Computed values

Task: estimate the r2SCAN+D3(BJ) result for a Br-on-S substitution (site 4 of 5) in TaSn₂S₅Se (No. 156) (1 out of 20).
Answer: D(E) averaged from about 0.4 eV below to about 0.4 eV above E_F 0.181 states/eV per atom

Task: estimate the SevenNet-0 (machine-learned potential) result for a neutral P vacancy (next to 2 Nb and 4 Ta) in ordered Ta₀.₅Nb₀.₅P (No. 44) (36 atoms per supercell, pure elements as reference).
Answer: formation enthalpy 3.0 eV

Q: What does PBE give for a (11-20) thin film of PtNiAl₃ (about 8 Å thick, with germanium in place of the outermost aluminum)?
A: The D(E) averaged from about 0.2 eV below to about 0.2 eV above E_F is 0.399 states/eV per atom.

Q: What does PBEsol give for ScHf2C3 (P-3m1)?
A: The D(E) averaged from about 0.2 eV below to about 0.2 eV above E_F is 0.316 states/eV per atom.

Task: estimate the GFN1-xTB (tight binding) result for a neutral S-on-Mo antisite in TiMoS₄ (No. 187) (supercell of 24 atoms) (remark: doubtful: it relaxed to a cell whose proportions differ from the given one's by over 8%).
Answer: D(E) averaged from about 0.4 eV below to about 0.4 eV above E_F 0.516 states/eV per atom

Task: estimate the TASK result for Be2Cd4ZnHgSe8 (Cm).
Answer: harmonic mean of the directional hole effective masses 0.420 m_0

Q: What does HSE06@PBE give for ordered Sn₀.₅Ge₀.₅Bi₂Te₄ (No. 12)?
A: The calculated E_gap is 0.7 eV.

Task: estimate the PET-MAD-S 1.6 (machine-learned potential) result for a neutral Pt-on-Si antisite (4-fold site) in Pt2Si3 (P63/mmc) (30-atom cell, Pt-rich).
Answer: formation enthalpy -0.6 eV

Task: estimate the PBE result for the (101) face of cupric oxide (CuO) (No. 131) (5.0 Å thick film).
Answer: D(E) averaged from about 0.2 eV below to about 0.2 eV above E_F 0.655 states/eV per atom

Q: What does PBE give for the (10-10) surface of TiCrP (P-62m) (5.5 Å film) (remark: doubtful)?
A: The D(E) averaged from about 0.2 eV below to about 0.2 eV above E_F is 0.964 states/eV per atom.

Task: estimate the PBEsol result for the (100) surface of ZrCuSi2 (P4/nmm) (3.7 Å film).
Answer: E_surf 1.9 J m⁻²

Task: estimate the PBE result for Ti₃Co₂NiSi₂Ge (No. 6).
Answer: formation energy from the elements -0.7 eV/atom